Calculated properties

Crystal & Functional & P-F bond length in the transition state (breaking bond) [Å] & abs(ν$_{imag}$) at the TS, rigid slab [cm^-1] & net Bader charge of the adsorbate at the transition state [e] & ZPE(TS) − ZPE(reactant state) [eV] \\
\hline
the reaction PF3* → PF2* + F* on Pt(111) & rev-vdW-DF2 & 2.40 & 143 & -0.16 & -0.06 \\